Simulation summary

formula, space group, case, theory, remark, result
PoO₂ (polonium dioxide), #225, "Bi replacing Po, 1-in-16 replacement", HSE06, -, calculated largest energy gap near the Fermi level 1.633 eV; calculated E_gap (HOMO-LUMO) 0.586 eV; total magnetization of the cell 1 μ_B; largest on-site spin moment 0.172 μ_B
CdK₂Cl₄, #12, "(100) surface, t_film = 17.2 Å", HISS, -, calculated smallest valence-to-conduction band gap at the same k-point 5.948 eV
Hg₂Cd₄S₃Te₃, #8, -, PET-OMAD-S (machine-learned potential), -, "VRH shear modulus G 11.72 GPa; E_Hill 32.48 GPa; ν_H 0.385; aggregate compressional wave velocity V_P 3.161 km/s; speed of sound (shear waves, polycrystal) 1.367 km/s; Debye temperature (elastic) 149.1 K"
TlHClBr, Cm, -, PBEsol, -, unit cell dimension a 8.672 Å; lattice parameter b 5.014 Å; c-axis lattice parameter 6.996 Å; ρ 3.849 g/cm3; average distance from each atom to its closest neighbor 1.987 Å; cell angle beta (conventional cell) 114.5 °
Co2NiAgAl4, Cmmm, "(100) surface, 6.0 Å film", PBEsol, -, electron work function 3.9 eV
Al₂Ca₃Si₂, #71, "(010) surface, t_film = 11.1 Å", PBEsol, -, N(E) within ~0.2 eV of E_F 0.426 states/eV per atom
TiZrSeTe₃, #6, -, HSEsol, "doubtful: the average over energy may be far from the value at the Fermi level itself, and can even change the other way", N(E) within ~0.4 eV of E_F 0.229 states/eV per atom
SnAu₂BaSb, #119, "(100) surface, t_film = 4.7 Å", PBEsol, -, electron work function 3.6 eV
GdAuCu4, F-43m, "neutral Cu-on-Au antisite, 24-atom cell, from the pure elements", r2SCAN, doubtful: it includes the strain energy of another functional's geometry, formation enthalpy 1.0 eV
Ag₈MgSr₃, #8, "neutral interstitial Sr, 36 atoms/cell", OFR2, doubtful: a label or description may not fit the structure that was computed, N(E) within ~0.4 eV of E_F 0.491 states/eV per atom
Ni₂B (dinickel boride), #62, "(010) surface, t_film = 9.6 Å", HSE06, -, N(E) within ~0.2 eV of E_F 0.309 states/eV per atom
CrRbSe₂, #164, -, mBEEF, doubtful: it includes the strain energy of another functional's geometry, enthalpy of formation -1.0 eV/atom
Sc4Ru2PdGa, R-3m, "(11-20) surface, 11.4 Å film", HSE06, -, electron work function 3.8 eV
Sn₃O₄ (tritin tetroxide), #14, "Cd replacing Sn (6-fold site), 1-in-12 replacement", HSE06, doubtful: it includes the strain energy of another functional's geometry, energy of substitution 4.0 eV
MgLaAu4Zn2, R-3m, "neutral La vacancy, 32-atom cell", WC, -, N(E) within ~0.4 eV of E_F 0.405 states/eV per atom
In₄Ca₂SrO₉, #155, -, N12, -, enthalpy of formation -2.0 eV/atom